Computed values

cubic ZnCa$_{3}$O$_{4}$ [Pm-3m] by AM05 (remark: doubtful: the cell and its end members may not have kept one structure) => enthalpy of mixing ΔH$_{mix}$ from the Fm-3m end members CaO and ZnO 70.75 meV per atom